Computed values

compound; symmetry; method; result
Cs3NaAu2As2; Pm; hybrid DFT (HSE06); "calculated direct band gap 1.37 eV; calculated band gap with SOC 1.24 eV; calculated direct band gap with SOC 1.33 eV"
C10H10Br2Cl4CuN2; C2/c, monoclinic; hybrid DFT (HSE06); calculated direct band gap 3.09 eV
TlAcTeO6; P-31c, trigonal; DFT (r2SCAN); "calculated direct band gap 2.49 eV; calculated band gap with SOC 2.46 eV"
CsNpTeSe; R3m, rhombohedral; hybrid DFT (HSE06); calculated direct band gap 1.81 eV